Ag3AsS4 (I-42m), element: Ag
functional: PET-MAD, harmonic, on a structure that the potential relaxed and DFT didn't
MLIP-predicted per-axis RMS thermal displacement of Ag atoms at 298 K: 0.221 angstrom